formula, case, method, net spin magnetization integrated over the cell [μ_B], highest spin magnetic moment among all atomic sites [μ_B]
AlCl3 (aluminum chloride), "neutral missing aluminum atom (VAl) in a sheet, 32-atom cell", r2SCAN, 1, 0.399